Computed values

* InNiVBr6 in P312: PBEsol (remark: not the ground state) formation energy per atom -0.76 eV atom⁻¹
* Cd1 H6 Ir1 Na1 in F-43m: SCAN formation energy per atom -0.29 eV atom⁻¹
* InSnSe3 in P-31m: rVV10 formation energy per atom -0.34 eV atom⁻¹
* Al1 As1 Bi2 Ga2 in P3m1: PBEsol formation energy per atom 0.00 eV atom⁻¹